{"formula": "(1 1 0) B2 ruthenium monosilicide surface", "xc": "DFT (r2SCAN)", "adsorption energy of F by r2SCAN [eV]": -0.737}
{"formula": "rhodium palladium boride (RhPd15B8)", "sg": "Cm, monoclinic", "xc": "DFT (r2SCAN)", "shear modulus [GPa]": 50, "Young's modulus [GPa]": 139}
{"formula": "zirconium zinc antimonide (Zr5ZnSb3)", "sg": "P63/mcm, hexagonal", "case": "(10-10) surface plane", "xc": "DFT (r2SCAN)", "surface energy [J/m²]": 1.2}
{"formula": "iron gallium germanide (Fe5Ga3Ge2)", "sg": "Cmcm, orthorhombic", "xc": "DFT (r2SCAN)", "volume [Å³ per atom]": 14}
{"formula": "TaRh intermetallic", "sg": "Pmma, orthorhombic", "xc": "DFT (r2SCAN)", "volume [Å³ per atom]": 16}
{"formula": "ScCu3", "sg": "I4/mmm", "case": "(101) surface", "xc": "DFT (r2SCAN)", "surface energy [J/m²]": 1.6}
{"formula": "(0 0 1) N10PbSi7 surface", "sg": "Pc, monoclinic", "xc": "DFT (r2SCAN)", "remark": "may be polar", "surface energy [J/m²]": 2.2}
{"formula": "CdAs2 (cadmium diarsenide)", "sg": "P43212, tetragonal", "xc": "hybrid DFT (HSE06)", "volume [Å³ per atom]": 28}
{"formula": "Ag2GeMgO4", "sg": "I-4, tetragonal", "case": "V_Mg^×", "xc": "DFT (r2SCAN)", "change of the net moment by a vacancy [μB]": 2}
{"formula": "NaSi (sodium monosilicide)", "sg": "C2/c, monoclinic", "case": "(1 1 -1) surface plane", "xc": "DFT (r2SCAN)", "surface energy [J/m²]": 0.3}
{"formula": "(1 1 2) Ga2PSb surface", "sg": "P-4m2, tetragonal", "xc": "DFT (r2SCAN)", "ionization potential [eV]": 5.0}
{"formula": "silver magnesium gallium telluride (AgMgGaTe3)", "sg": "I-42d, tetragonal", "xc": "DFT (r2SCAN)", "density [g/cm³]": 5.11, "energy above competing phases [meV/atom]": 15, "cohesive energy [eV/atom]": 2.94}
{"formula": "potassium strontium zinc oxide (K2SrZn2O4)", "sg": "Pnna, orthorhombic", "xc": "DFT (r2SCAN)", "net moment [μB per atom]": 0.0}
{"formula": "BKMgO3", "sg": "P213, cubic", "case": "V_O^×", "xc": "DFT (r2SCAN)", "change of the net moment by a vacancy [μB]": 0.00}
{"formula": "TeO2 (tellurium(IV) oxide)", "sg": "P212121, orthorhombic", "xc": "r2SCAN+rVV10", "net moment [μB per atom]": 0.0}
{"formula": "Cs3TlBi2 intermetallic", "sg": "Ibam, orthorhombic", "case": "(1 4 1) surface plane", "xc": "r2SCAN+rVV10", "surface energy [J/m²]": 0.2}
{"formula": "Zr3C2N", "sg": "P-3m1", "case": "interstitial O", "xc": "DFT (r2SCAN)", "binding energy of one added O atom [eV]": 0.68, "volume that one added O atom takes up [Å³]": 11.0, "change of the cell's net moment with one O atom added [μB]": 0.00}
{"formula": "HfGeO4 (hafnium germanate)", "sg": "I41/a, tetragonal", "xc": "G₀W₀@r2SCAN", "calculated excess of the least direct gap over the band gap by G0W0, before the exciton [eV]": 0.13}
{"formula": "chalcopyrite zinc germanium diphosphide", "sg": "I-42d, tetragonal", "case": "Cr_Ge", "xc": "r2SCAN, against HSE06's band edges", "defect's acceptor level, above the valence-band top [eV]": 1.16, "defect's deepest level, from the nearer band edge [eV]": 0.73, "peak of the defect's emission [eV]": 0.98, "defect's classical barrier to capture [eV]": 1.36}
{"formula": "Pd3Al2 intermetallic", "sg": "I4/mmm, tetragonal", "case": "(1 1 2) surface plane", "xc": "DFT (r2SCAN)", "surface energy [J/m²]": 1.6}
{"formula": "AgCd2GaSe2S2", "sg": "Cm", "case": "(11-1) surface", "xc": "r2SCAN+rVV10", "surface energy [J/m²]": 0.4}
{"formula": "Ti3MoIr2", "sg": "Cmmm", "xc": "DFT (r2SCAN)", "energy of formation [eV per atom]": -0.8}
{"formula": "Ce3Ag4Sn4 intermetallic", "sg": "Immm, orthorhombic", "xc": "DFT (r2SCAN)", "volume [Å³ per atom]": 25}
{"formula": "FeCoSi", "sg": "Pnma", "xc": "r2SCAN, from the Fermi surface", "mean plasma frequency [eV]": 4.79}